DFT results

At the r²SCAN+rVV10 level, an F atom (in C5H3F6O2; bonded to C; one of 6 alike) of reacted hexafluoroacetylacetone (enol) (turned into C5H3F6O2 (with H from the slab, on Si)) on H–Si(110) (one Si–H bond per top-layer atom) (adsorbed at an areal density of 0.80/nm²) (remark: other products may be lower) shows a bond length d(F-C) of 1.34 Å and a Δz above the uppermost heavy atom of the adsorbate-free surface of 4.7 Å.